DFT results

r²SCAN-L gives Y3Sc3P2As3Sb (space group Cm) (remark: doubtful: it includes the strain energy of another functional's geometry) an E_form of -1.52 eV per atom.
BEEF-vdW gives LiPoO2Br (space group #11) (remark: doubtful: it includes the strain energy of another functional's geometry) an E_form of -1.38 eV per atom.
HSE predicts that AgPd3Ca2 (space group #166) (remark: doubtful: it includes the strain energy of another functional's geometry) has an E_form of -0.68 eV per atom.
r²SCAN predicts that MnFe (space group P-3m1) (remark: doubtful: it includes the strain energy of another functional's geometry) has an E_form of 0.62 eV per atom.